First-principles data

r2SCAN with a full core hole gives an O atom (neighbours Ga at 1.94 Å (which has 5 O), Ga at 2.09 Å (6 O), In at 2.22 Å (5 O), In at 2.24 Å (6 O)) in amorphous In-Ga oxide (In:Ga = 1:1) (defect-free, quenched sample 5, 1 eV broadening, energy scale calibrated to ZnO's measured peak) (remark: not checked against measurements; a learned potential made the glass) a peak cross-section of the O K-edge absorption (1st of 2 peaks) of 1.12 Mb and a peak cross-section of the O K-edge absorption (2nd of 2 peaks) of 0.35 Mb. r2SCAN with half a core hole gives an O atom (neighbours In at 2.10 Å (which has 6 O), In at 2.19 Å (6 O), In at 2.29 Å (6 O), In at 2.39 Å (6 O)) in amorphous In-Zn oxide (In:Zn = 5:1) (defect-free, quenched sample 6, 1 eV broadening, energy scale calibrated to ZnO's measured peak) (remark: not checked against measurements; a learned potential made the glass) a peak cross-section of the O K-edge absorption (1st of 4 peaks) of 1.34 Mb, a peak cross-section of the O K-edge absorption (2nd of 4 peaks) of 0.59 Mb, a peak cross-section of the O K-edge absorption (3rd of 4 peaks) of 0.92 Mb and a peak cross-section of the O K-edge absorption (4th of 4 peaks) of 0.44 Mb.